Simulation summary

CuF3 [C2/m] / mTASK / net moment 0.50 μB/atom
Ni2CoGa [F-43m] / r²SCAN / net moment 0.63 μB/atom
FeBe3 [P4/mmm] / r²SCAN (remark: not the ground state) / net moment 0.00 μB/atom
MnGa2Se4 [I-4], (001) biaxial strain, ε = -2.4% / B3LYP / net moment 0.71 μB/atom
L12 MnNi3 [Pm-3m], +1% uniaxial strain along [001] / TM / net moment 1.29 μB/atom; vs measured: unstrained MnNi3 (Cu3Au type, Pm-3m): saturation moment per atom = 1.1 μB (0 K, ordered)
RhO2F6 [P-1], at 2 GPa / HISS / net moment 0.11 μB/atom
CuPtF6 [R-3], uniaxially strained by +1% along [0001] / HSE / net moment 0.12 μB/atom
WV3S8 [P-6m2] / DFT-LDA / net moment 0.03 μB/atom
MnFe2Ni [I4/mmm], (001) biaxial strain, ε = +1% / HSE12s / net moment 2.88 μB/atom
TiMn2Ga [Fm-3m] / DFT-LDA / net moment 0.72 μB/atom
Gd2BiO2 [I4/mmm], uniaxially strained by -0.5% along [001] / r²SCAN / net moment 2.80 μB/atom
Fr2MoOI5 [I4mm] / TPSS (remark: not the ground state) / net moment 0.11 μB/atom
MnGa2S2Se2 [P1] / vdW-DF-cx+U / net moment 0.71 μB/atom
Cs2CoClF5 [I4mm] / HSE / net moment 0.11 μB/atom
Cr2CoAl3 [P4/mmm] / MVS (remark: not the ground state) / net moment 1.14 μB/atom
CuCrO2 [Cmcm], uniaxially strained by +3% along [100] / GGA-PBEsol / net moment 0.00 μB/atom